[ωB97X-D3(BJ)] gaseous CuCl(NCMe), name: (acetonitrile)chlorocopper: r(Cu-Cl) = 2.093 Å, r(Cu-N) = 1.866 Å, angle between the Cu–Cl and Cu–N bonds = 180 degrees
[r²SCAN + SOC] orthorhombic Ge1 Ni1 Sr1 (Pnma), r2SCAN structure, axes b < a < c: average Fermi velocity = 3.22 ×10⁵ m/s
[scalar-relativistic CCSD(T)] an isolated pair of neutral Rh and W atoms, lowest electronic state found, relative to the separate atoms (remark: not checked against measurements; less sure, as one determinant describes the pair poorly): potential energy of interaction with the atoms 1 Å apart = 225.5 eV
[r²SCAN ΔSCF on r²SCAN+rVV10 geometries] hydroxylated m-HfO2(-111) with terminal and bridging OH coverages of 2.3 and 2.3 nm⁻², surface Hf atom (bonded to 6 O, and to N of the adsorbate; 1.9 Å below the adsorbate-free surface's top heavy atom) beside intact adsorbed NF3, coverage 0.76 per nm² (remark: its lab check passed, but had no case like this; at best metastable, as a reacted form is lower; less sure for a transition metal in a compound): Hf 4f7/2 core-level shift with respect to the substrate line = 0.19 eV, Hf 4f7/2 initial-state shift vs. the substrate line = 0.12 eV, final-state component of the Hf 4f7/2 CLS (referenced to the substrate line) = 0.07 eV